## reaction Al(N(CH3)2)3* → Al(N(CH3)2)2* + N(CH3)2* on Al/Ni-terminated NiAl(110) precovered with 2.4 dmap per nm², 1.64 nm² cell, dmap: 1-dimethylamino-2-propoxide
rev-vdW-DF2 results
remark: this method missed its lab check on clean surfaces' barriers; the layer has a lower arrangement that the search missed; the surface itself rearranges; the layer rearranges into a higher form than its reference, and a lower one may exist
energy of the transition state less that on the clean surface, both relative to the gas: 1.86 eV